DFT results

chlorine segregated at the Ru(0001)∥N-terminated WC-type TaN(0001) coincidence interface, most energetically favourable site, 1 impurity atom per 1.01 nm², cell matching 16:13, misorientation 13.9°, strain on TaN 2.2%/2.2% by DFT-r2SCAN (remark: an idealized interface, with no sites tried inside the TaN) -> distance from the Cl solute to the nearest Ru atom 2.29 angstrom, distance from the Cl solute to the nearest N atom 2.73 angstrom, q_Bader of the Cl solute -0.45 e, V_Voronoi of the Cl solute 13.6 Å³